crystal; system; method; remark; result
ZnTe (F-43m) with a substitutional aluminum concentration of 1.1×10²¹ cm⁻³ (6.25% of the zinc sublattice); periodic impurity array (q = 0), undoped r2SCAN+rVV10 latt. params., w/o SOC; TASK on r2SCAN geometries; the same calculation in HSE06 missed its lab check; computed band gap change of the undoped host at the same electron concentration in a jellium background -0.040 eV
tin-doped BAs (F-43m) with a dopant concentration of 5.7×10²⁰ atoms/cm³ (1.56% of the boron replaced); periodic charge-neutral doping, pristine r2SCAN lattice constants, SOC not included; HSE06 on r2SCAN geometries; this method missed its lab check; "computed band gap change of the undoped host at the same electron concentration in a jellium background -0.019 eV; electron optical effective mass (undoped host, same electron concentration, jellium background) 0.323 m_0; unscreened plasma energy E_p of the undoped host with an equal conduction-electron density on a uniform positive background 1.56 eV"